Calculated properties

With RPA+ on HSE06's orbitals, we obtain for F migration by the interstitial mechanism in Sc2O3 (bixbyite, charge -1) (remark: this method missed its lab check) a ΔEm for three-dimensional migration of 2.19 eV.